1. TlFeOsO6 (P312): r2SCAN+U sizes of spin moments (with spin-orbit coupling, Fe) 3.93 μB, sizes of spin moments (with spin-orbit coupling, Os) 0.65 μB, net spin moment (with spin-orbit coupling) 3.40 μB per formula unit
2. monoclinic PdY6Se5 (C2/m): DFT (r2SCAN) states at the Fermi level 0.30 per eV per atom